r2SCAN+rVV10 run on cubic InP (111)B covered by cubic PbS (111), lattice match 3 finished: work of separation W_sep = 1.02 J/m², minimum distance across the interface d_min = 2.65 angstrom, interface dipole Δ = -0.914 eV
r2SCAN+rVV10 run on cubic CaO (100) covered by hexagonal Zr (10-10) finished: minimum distance across the interface d_min = 2.20 angstrom, interface dipole Δ = 3.08 eV